Simulation summary

formula	case	method	remark	initial-state Zn 1s binding-energy shift (relative to its element's mean in the defect-free film) [eV]	initial-state Zn 1s binding-energy shift (relative to the same atom without the defect) [eV]
low-density a-InGaZnO4 (ρ = 4.75 g/cm³)	Zn atom (bonded to 4 O; to 5 O without the defect; 2.60 Å from the defect) at an O vacancy holding two H (charge +2; as one H on metal and a hydroxyl; the missing O was bonded to 2 In, 1 Ga and 1 Zn; nearest metals Ga at 1.9 Å, In at 2.2 Å, In at 2.6 Å, Zn at 2.6 Å and Zn at 3.5 Å)	r2SCAN	not checked against measurements; a learned potential made the glass; without the cell's charged background, about 0.2 eV higher per unit of positive charge; with the core hole its sign may differ	0.90	0.85